First-principles data

r2SCAN meta-GGA run on Y3Zn4Ge4 [Immm] finished: interband part of Im ε(ω) at a photon energy of 0.5 eV = 20, interband part of Im ε(ω) at a photon energy of 0.75 eV = 14, interband part of Im ε(ω) at a photon energy of 1 eV = 21, interband part of Im ε(ω) at a photon energy of 1.25 eV = 25, interband part of Im ε(ω) at a photon energy of 1.5 eV = 25, interband part of Im ε(ω) at a photon energy of 2 eV = 19
r2SCAN meta-GGA run on CaSc2Zn3 [P4/mmm] finished: interband part of Im ε(ω) at a photon energy of 3 eV = 11, interband part of Im ε(ω) at a photon energy of 5 eV = 5.8
r2SCAN meta-GGA run on Ca4Ag3Sn [Pmm2] finished: interband part of Im ε(ω) at a photon energy of 0.5 eV = 59, interband part of Im ε(ω) at a photon energy of 0.75 eV = 38, interband part of Im ε(ω) at a photon energy of 1 eV = 32, interband part of Im ε(ω) at a photon energy of 1.25 eV = 20, interband part of Im ε(ω) at a photon energy of 1.5 eV = 16, interband part of Im ε(ω) at a photon energy of 2 eV = 12
r2SCAN meta-GGA run on SrCu3Zn [Imma] finished: interband part of Im ε(ω) at a photon energy of 3 eV = 6.2, interband part of Im ε(ω) at a photon energy of 5 eV = 4.0
r2SCAN meta-GGA run on VMnRuGe [F-43m] finished: interband part of Im ε(ω) at a photon energy of 3 eV = 36, interband part of Im ε(ω) at a photon energy of 5 eV = 11
r2SCAN meta-GGA run on SrAgSn3 [I4mm] finished: interband part of Im ε(ω) at a photon energy of 3 eV = 17, interband part of Im ε(ω) at a photon energy of 5 eV = 4.3
r2SCAN meta-GGA run on Ba2PtAg [Amm2] finished: interband part of Im ε(ω) at a photon energy of 0.5 eV = 12, interband part of Im ε(ω) at a photon energy of 0.75 eV = 7.5, interband part of Im ε(ω) at a photon energy of 1 eV = 8.4, interband part of Im ε(ω) at a photon energy of 1.25 eV = 9.2, interband part of Im ε(ω) at a photon energy of 1.5 eV = 16, interband part of Im ε(ω) at a photon energy of 2 eV = 11
r2SCAN meta-GGA run on Ta4NiIr [I422] finished: interband part of Im ε(ω) at a photon energy of 3 eV = 19, interband part of Im ε(ω) at a photon energy of 5 eV = 14
r2SCAN meta-GGA run on beta-Be finished: interband part of Im ε(ω) at a photon energy of 3 eV = 15, interband part of Im ε(ω) at a photon energy of 5 eV = 15
r2SCAN meta-GGA run on Mg14ZrZn [P-6m2] finished: interband part of Im ε(ω) at a photon energy of 0.5 eV = 128, interband part of Im ε(ω) at a photon energy of 0.75 eV = 101, interband part of Im ε(ω) at a photon energy of 1 eV = 74, interband part of Im ε(ω) at a photon energy of 1.25 eV = 49, interband part of Im ε(ω) at a photon energy of 1.5 eV = 37, interband part of Im ε(ω) at a photon energy of 2 eV = 19
r2SCAN meta-GGA run on Tm5Ge3C [P63/mcm] finished: interband part of Im ε(ω) at a photon energy of 3 eV = 11, interband part of Im ε(ω) at a photon energy of 5 eV = 8.2
r2SCAN meta-GGA run on LaIrPO [P4/nmm] finished: interband part of Im ε(ω) at a photon energy of 3 eV = 7.6, interband part of Im ε(ω) at a photon energy of 5 eV = 5.3
r2SCAN meta-GGA run on La4AuAl3 [P4/mmm] finished: interband part of Im ε(ω) at a photon energy of 0.5 eV = 42, interband part of Im ε(ω) at a photon energy of 0.75 eV = 38, interband part of Im ε(ω) at a photon energy of 1 eV = 36, interband part of Im ε(ω) at a photon energy of 1.25 eV = 36, interband part of Im ε(ω) at a photon energy of 1.5 eV = 33, interband part of Im ε(ω) at a photon energy of 2 eV = 23
r2SCAN meta-GGA run on Ag7In2Sn2 [C2/m] finished: interband part of Im ε(ω) at a photon energy of 3 eV = 7.9, interband part of Im ε(ω) at a photon energy of 5 eV = 2.9
r2SCAN meta-GGA run on LiRhIn2 [Fm-3m] finished: interband part of Im ε(ω) at a photon energy of 0.5 eV = 25, interband part of Im ε(ω) at a photon energy of 0.75 eV = 15, interband part of Im ε(ω) at a photon energy of 1 eV = 6.0, interband part of Im ε(ω) at a photon energy of 1.25 eV = 3.6, interband part of Im ε(ω) at a photon energy of 1.5 eV = 3.0, interband part of Im ε(ω) at a photon energy of 2 eV = 8.6
r2SCAN meta-GGA run on Ca4Pt2AgAu [R-3m] finished: interband part of Im ε(ω) at a photon energy of 3 eV = 7.2, interband part of Im ε(ω) at a photon energy of 5 eV = 4.0
r2SCAN meta-GGA run on MgHf4Ir5 [P4/mmm] finished: interband part of Im ε(ω) at a photon energy of 0.5 eV = 52, interband part of Im ε(ω) at a photon energy of 0.75 eV = 24, interband part of Im ε(ω) at a photon energy of 1 eV = 28, interband part of Im ε(ω) at a photon energy of 1.25 eV = 22, interband part of Im ε(ω) at a photon energy of 1.5 eV = 19, interband part of Im ε(ω) at a photon energy of 2 eV = 13
r2SCAN+U run on Ba4TiNb3O12 [Im-3m] finished: interband part of Im ε(ω) at a photon energy of 3 eV = 0.52, interband part of Im ε(ω) at a photon energy of 5 eV = 4.3
r2SCAN meta-GGA run on Ga3Al2 [Fdd2] finished: interband part of Im ε(ω) at a photon energy of 0.5 eV = 268, interband part of Im ε(ω) at a photon energy of 0.75 eV = 141, interband part of Im ε(ω) at a photon energy of 1 eV = 90, interband part of Im ε(ω) at a photon energy of 1.25 eV = 64, interband part of Im ε(ω) at a photon energy of 1.5 eV = 51, interband part of Im ε(ω) at a photon energy of 2 eV = 22
r2SCAN meta-GGA run on Zr5Co2Pt [I4/mcm] finished: interband part of Im ε(ω) at a photon energy of 3 eV = 16, interband part of Im ε(ω) at a photon energy of 5 eV = 10
r2SCAN+rVV10 run on Ca2Sc2Bi2P [I4/mmm] finished: interband part of Im ε(ω) at a photon energy of 0.5 eV = 12, interband part of Im ε(ω) at a photon energy of 0.75 eV = 7.2, interband part of Im ε(ω) at a photon energy of 1 eV = 6.0, interband part of Im ε(ω) at a photon energy of 1.25 eV = 7.6, interband part of Im ε(ω) at a photon energy of 1.5 eV = 8.3, interband part of Im ε(ω) at a photon energy of 2 eV = 11
r2SCAN meta-GGA run on Cu5Au [Cm] finished: interband part of Im ε(ω) at a photon energy of 3 eV = 7.6, interband part of Im ε(ω) at a photon energy of 5 eV = 5.5
r2SCAN meta-GGA run on ScZrIrZn [F-43m] finished: interband part of Im ε(ω) at a photon energy of 0.5 eV = 52, interband part of Im ε(ω) at a photon energy of 0.75 eV = 44, interband part of Im ε(ω) at a photon energy of 1 eV = 33, interband part of Im ε(ω) at a photon energy of 1.25 eV = 34, interband part of Im ε(ω) at a photon energy of 1.5 eV = 27, interband part of Im ε(ω) at a photon energy of 2 eV = 11
r2SCAN meta-GGA run on RhPt4Zn5 [P4/mmm] finished: interband part of Im ε(ω) at a photon energy of 3 eV = 11, interband part of Im ε(ω) at a photon energy of 5 eV = 5.9
r2SCAN meta-GGA run on V2MnB2 [Immm] finished: interband part of Im ε(ω) at a photon energy of 0.5 eV = 73, interband part of Im ε(ω) at a photon energy of 0.75 eV = 63, interband part of Im ε(ω) at a photon energy of 1 eV = 43, interband part of Im ε(ω) at a photon energy of 1.25 eV = 38, interband part of Im ε(ω) at a photon energy of 1.5 eV = 36, interband part of Im ε(ω) at a photon energy of 2 eV = 21
r2SCAN meta-GGA run on Y2Au3Al4Sn [P-4m2] finished: interband part of Im ε(ω) at a photon energy of 0.5 eV = 55, interband part of Im ε(ω) at a photon energy of 0.75 eV = 37, interband part of Im ε(ω) at a photon energy of 1 eV = 25, interband part of Im ε(ω) at a photon energy of 1.25 eV = 21, interband part of Im ε(ω) at a photon energy of 1.5 eV = 18, interband part of Im ε(ω) at a photon energy of 2 eV = 21
r2SCAN meta-GGA run on CaPd2Ge [Cmcm] finished: interband part of Im ε(ω) at a photon energy of 0.5 eV = 49, interband part of Im ε(ω) at a photon energy of 0.75 eV = 27, interband part of Im ε(ω) at a photon energy of 1 eV = 21, interband part of Im ε(ω) at a photon energy of 1.25 eV = 23, interband part of Im ε(ω) at a photon energy of 1.5 eV = 20, interband part of Im ε(ω) at a photon energy of 2 eV = 15
r2SCAN+rVV10 run on Ba2GaSbAs [P21/m] finished: interband part of Im ε(ω) at a photon energy of 0.5 eV = 3.9, interband part of Im ε(ω) at a photon energy of 0.75 eV = 3.0, interband part of Im ε(ω) at a photon energy of 1 eV = 7.4, interband part of Im ε(ω) at a photon energy of 1.25 eV = 7.3, interband part of Im ε(ω) at a photon energy of 1.5 eV = 7.2, interband part of Im ε(ω) at a photon energy of 2 eV = 6.2
r2SCAN meta-GGA run on Ta5Ga2Sn [I4/mcm] finished: interband part of Im ε(ω) at a photon energy of 0.5 eV = 41, interband part of Im ε(ω) at a photon energy of 0.75 eV = 30, interband part of Im ε(ω) at a photon energy of 1 eV = 33, interband part of Im ε(ω) at a photon energy of 1.25 eV = 29, interband part of Im ε(ω) at a photon energy of 1.5 eV = 26, interband part of Im ε(ω) at a photon energy of 2 eV = 17
r2SCAN meta-GGA run on Ag5InSn2 [I4/mmm] finished: interband part of Im ε(ω) at a photon energy of 3 eV = 7.2, interband part of Im ε(ω) at a photon energy of 5 eV = 4.0
r2SCAN meta-GGA run on Y2MgGa2 [P4/mbm] finished: interband part of Im ε(ω) at a photon energy of 0.5 eV = 76, interband part of Im ε(ω) at a photon energy of 0.75 eV = 47, interband part of Im ε(ω) at a photon energy of 1 eV = 28, interband part of Im ε(ω) at a photon energy of 1.25 eV = 19, interband part of Im ε(ω) at a photon energy of 1.5 eV = 10, interband part of Im ε(ω) at a photon energy of 2 eV = 16
r2SCAN meta-GGA run on Pd5CuAg2 [I4/mmm] finished: interband part of Im ε(ω) at a photon energy of 3 eV = 9.2, interband part of Im ε(ω) at a photon energy of 5 eV = 4.8